First-principles data

Within ωB97M-V/SMD//B3LYP-D4, cleavage of Hf–O in Hf(OH)3–OTi(OH)3 by H2O2 (aq., O–O intact), doped or mixed HfO2 cluster model (3 additional explicit H₂O, etchant at 1 mol L⁻¹, path starting with binding of the new group at the metal center) (remark: this method missed its lab check; the change with temperature is unreliable; the metal has fewer neighbors than in many solids, so may react far more easily than its film; the metal may hold too few waters; ωB97M-V's barriers on metals are below measured ones; forms with a further bridge, which can be much lower, were left out) is found to have a Gibbs free energy barrier at 80 °C (largest rise from the reactants or any preceding minimum) of 59.0 kJ/mol and a log10(k_Eyring/s⁻¹) per bond at 80 °C with 1 mol/L etchant of 4.1.
Within ωB97M-V/SMD//B3LYP-D4, the aqueous Ga–As oxidation reaction between Cl2 and the Ga(OH)2(H2O)–AsH2 molecular cluster model of GaAs (stepwise oxidation mechanism, 3 additional explicit waters, etchant concentration 1 mol/L) (remark: this method missed its lab check; the change with temperature is unreliable; rough, as its top isn't a saddle; the metal has fewer neighbors than in many solids, so may react far more easily than its film; the metal may hold too few waters; ωB97M-V's barriers on metals are below measured ones) is found to have a Gibbs free energy barrier at 80 °C (largest rise from the reactants or any preceding minimum) of 21.5 kJ/mol and a log10(k_Eyring/s⁻¹) per bond at 80 °C with 1 mol/L etchant of 9.7.
the aqueous reaction ZrF3-OSi(OH)3 + H3PO4 (Zr–O cleavage, Zr silicate cluster model) (3 additional explicit H₂O, etchant at 1 mol L⁻¹, path starting with binding of the new group at the metal center) was studied in ωB97M-V/SMD//B3LYP-D4 (remark: this method missed its lab check; the change with temperature is unreliable; the metal has fewer neighbors than in many solids, so may react far more easily than its film; the metal may hold too few waters; ωB97M-V's barriers on metals are below measured ones; forms with a further bridge, which can be much lower, were left out), where its Gibbs free energy barrier at 80 °C (largest rise from the reactants or any preceding minimum) equals 26.6 kJ/mol, its log10(k_Eyring/s⁻¹) per bond at 80 °C with 1 mol/L etchant equals 8.9, its Gibbs free energy barrier at 160 °C (largest rise from the reactants or any preceding minimum) equals 27.5 kJ/mol and its log10(k_Eyring/s⁻¹) per bond at 160 °C with 1 mol/L etchant equals 9.6.
the acid hydrolysis of the Si–Si bond in the silicon cluster model Si(SiH3)3-SiH3 by H3O⁺ in aqueous solution (dissociative mechanism, 3 additional explicit waters, etchant concentration 1 mol/L) was studied in ωB97M-V/SMD//B3LYP-D4 (remark: this method missed its lab check; the change with temperature is unreliable; probably too high, as the hydronium must stay beside the bond), where its Gibbs free energy barrier at 80 °C (largest rise from the reactants or any preceding minimum) equals 221.8 kJ/mol, its log10(k_Eyring/s⁻¹) per bond at 80 °C with 1 mol/L etchant equals -19.9, its Gibbs free energy barrier at 160 °C (largest rise from the reactants or any preceding minimum) equals 235.2 kJ/mol and its log10(k_Eyring/s⁻¹) per bond at 160 °C with 1 mol/L etchant equals -15.4.
Within ωB97M-V/SMD//B3LYP-D4, hydrolytic cleavage of the silicon–oxygen bond of the SiO2 model compound Si(OSiH3)F2-OSiH3 by H3O⁺ in aqueous acid (extra explicit waters: 2, etchant: 1 M, mechanism: associative) (remark: this method missed its lab check; the change with temperature is unreliable; a lower path may exist; probably too high, as the hydronium must stay beside the bond) is found to have a Gibbs free energy barrier at 80 °C (largest rise from the reactants or any preceding minimum) of 93.6 kJ/mol, a log10(k_Eyring/s⁻¹) per bond at 80 °C with 1 mol/L etchant of -1.0, a Gibbs free energy barrier at 160 °C (largest rise from the reactants or any preceding minimum) of 107.6 kJ/mol and a log10(k_Eyring/s⁻¹) per bond at 160 °C with 1 mol/L etchant of 0.0.
Within ωB97M-V/SMD//B3LYP-D4, the aqueous oxidation of the Si-H bond of SiH-H on an edge of a ten-atom cage cut from silicon and capped with H, as on a (100) face (a cluster model of silicon) by H2O2 with F⁻ (3 further explicit waters, etchant at 1 mol/L, its parts already together, multistep oxidation) (remark: this method missed its lab check; the change with temperature is unreliable) is found to have a Gibbs free energy barrier at 80 °C (largest rise from the reactants or any preceding minimum) of 136.7 kJ/mol and a base-10 logarithm of the per-bond Eyring rate in s⁻¹ at 80 °C and a pre-associated etchant concentration of 1 mol L⁻¹ of -7.4.
Within ωB97M-V/SMD//B3LYP-D4, the cleavage of the Ge–Ge bond in Ge(GeH3)(OH)2-GeH3 (Ge cluster model) by F⁻ in aqueous solution (no extra explicit H2O, [etchant] = 1 M, associative mechanism) (remark: this method missed its lab check; the change with temperature is unreliable; with so few waters the barrier may be far off; ωB97M-V's barriers for Ge and SiGe are far above those from measured etch rates) is found to have a Gibbs free energy barrier at 80 °C (largest rise from the reactants or any preceding minimum) of 71.9 kJ/mol and a log10(k_Eyring/s⁻¹) per bond at 80 °C with 1 mol/L etchant of 2.2.
Si-O bond breaking by F⁻(aq) in SiO2 modeled as a Si(OSiH3)F2-OSiH3 cluster (no extra explicit H2O, [etchant] = 1 M, associative mechanism) was studied in ωB97M-V/SMD//B3LYP-D4 (remark: this method missed its lab check; the change with temperature is unreliable; rough, as its top isn't a saddle; with so few waters the barrier may be far off), where its Gibbs free energy barrier at 80 °C (largest rise from the reactants or any preceding minimum) equals 120.4 kJ/mol and its log10(k_Eyring/s⁻¹) per bond at 80 °C with 1 mol/L etchant equals -4.9.
the aqueous cleavage of the Sc-N bond of ScF2(H2O)-NHSc(OH)2(H2O) (a cluster model of ScN) by F⁻ (3 further explicit waters, etchant at 1 mol/L, a path on which the metal first binds the new group) was studied in ωB97M-V/SMD//B3LYP-D4 (remark: this method missed its lab check; the change with temperature is unreliable; the metal has fewer neighbors than in many solids, so may react far more easily than its film; the metal may hold too few waters; ωB97M-V's barriers on metals are below measured ones; forms with a further bridge, which can be much lower, were left out), where its Gibbs free energy barrier at 80 °C (largest rise from the reactants or any preceding minimum) equals 46.8 kJ/mol and its log10(k_Eyring/s⁻¹) per bond at 80 °C with 1 mol/L etchant equals 5.9.
Within ωB97M-V/SMD//B3LYP-D4, W-O bond breaking by F⁻(aq) in WO3 modeled as a WO2(OH)-OWO2OH cluster (1 additional explicit water molecule(s), 1 M etchant, pathway starting with coordination of the new group to the metal) (remark: this method missed its lab check; the change with temperature is unreliable; rough, as its top isn't a saddle; the metal has fewer neighbors than in many solids, so may react far more easily than its film; the metal may hold too few waters; with so few waters the barrier may be far off; ωB97M-V's barriers on metals are below measured ones; forms with a further bridge, which can be much lower, were left out) is found to have a Gibbs free energy barrier at 80 °C (largest rise from the reactants or any preceding minimum) of 40.6 kJ/mol and a log10(k_Eyring/s⁻¹) per bond at 80 °C with 1 mol/L etchant of 6.9.
Al-N bond breaking by F⁻(aq) in AlN modeled as an Al(OH)F(H2O)-NHAl(OH)2(H2O) cluster (3 additional explicit H₂O, etchant at 1 mol L⁻¹, path starting with binding of the new group at the metal center) was studied in ωB97M-V/SMD//B3LYP-D4 (remark: this method missed its lab check; the change with temperature is unreliable; the metal has fewer neighbors than in many solids, so may react far more easily than its film; the metal may hold too few waters; ωB97M-V's barriers on metals are below measured ones; forms with a further bridge, which can be much lower, were left out), where its Gibbs free energy barrier at 80 °C (largest rise from the reactants or any preceding minimum) equals 47.0 kJ/mol and its log10(k_Eyring/s⁻¹) per bond at 80 °C with 1 mol/L etchant equals 5.9.
the aqueous oxidation of the Si-Si bond of SiH-Si under the dimer of a nine-atom cage cut from Si(100) and capped with H (a cluster model of silicon) by peracetic acid (stepwise oxidation mechanism, 3 additional explicit waters, etchant concentration 1 mol/L) was studied in ωB97M-V/SMD//B3LYP-D4 (remark: this method missed its lab check; the change with temperature is unreliable), where its Gibbs free energy barrier at 80 °C (largest rise from the reactants or any preceding minimum) equals 119.2 kJ/mol and its log10(k_Eyring/s⁻¹) per bond at 80 °C with 1 mol/L etchant equals -4.8.
Within ωB97M-V/SMD//B3LYP-D4, the oxidation of the Si-Si bond in the silicon cluster model SiH(SiH3)2-SiH3 by H2O2 in aqueous solution (no additional explicit waters, 1 M etchant, concerted oxidation) (remark: this method missed its lab check; the change with temperature is unreliable) is found to have a Gibbs free energy barrier at 80 °C (largest rise from the reactants or any preceding minimum) of 167.4 kJ/mol and a log10(k_Eyring/s⁻¹) per bond at 80 °C with 1 mol/L etchant of -11.9.
silicon–oxygen bond rupture by the combined action of HF and HCl in water for the Si(CH3)(OH)2–OSi(OH)3 cluster representing a low-k organosilicate (3 additional explicit water molecules, 1 M preassociated etchant, associative pathway) was studied in ωB97M-V/SMD//B3LYP-D4 (remark: this method missed its lab check; the change with temperature is unreliable), where its Gibbs free energy barrier at 80 °C (largest rise from the reactants or any preceding minimum) equals 53.9 kJ/mol and its base-10 logarithm of the per-bond Eyring rate in s⁻¹ at 80 °C and a pre-associated etchant concentration of 1 mol L⁻¹ equals 4.9.
Within ωB97M-V/SMD//B3LYP-D4, Ge–Ge bond scission by NH2O⁻ in water for the germanium model cluster Ge(GeH3)2(OH)–GeH3 (extra explicit waters: 3, etchant: 1 M, mechanism: associative) (remark: this method missed its lab check; the change with temperature is unreliable; ωB97M-V's barriers for Ge and SiGe are far above those from measured etch rates) is found to have a Gibbs free energy barrier at 80 °C (largest rise from the reactants or any preceding minimum) of 89.4 kJ/mol and a log10(k_Eyring/s⁻¹) per bond at 80 °C with 1 mol/L etchant of -0.4.
Within ωB97M-V/SMD//B3LYP-D4, the aqueous Ga–As oxidation reaction between Br2 and the GaCl2(H2O)–AsH2 molecular cluster model of GaAs (stepwise oxidation mechanism, 3 additional explicit waters, etchant concentration 1 mol/L) (remark: this method missed its lab check; the change with temperature is unreliable; the metal has fewer neighbors than in many solids, so may react far more easily than its film; the metal may hold too few waters; ωB97M-V's barriers on metals are below measured ones) is found to have a Gibbs free energy barrier at 80 °C (largest rise from the reactants or any preceding minimum) of 20.2 kJ/mol and a log10(k_Eyring/s⁻¹) per bond at 80 °C with 1 mol/L etchant of 9.9.